YMgPdGa (F-43m) was studied in HSE06 hybrid DFT, where its theoretical electronic band gap equals 0.00 eV.